1. Fe5Al6 (space group Immm): MEAM (force field) atomic volume 13.4 Å^3/atom
2. Hf3TiN (space group Pm-3m): MS-B86bl atomic volume 17.4 Å^3/atom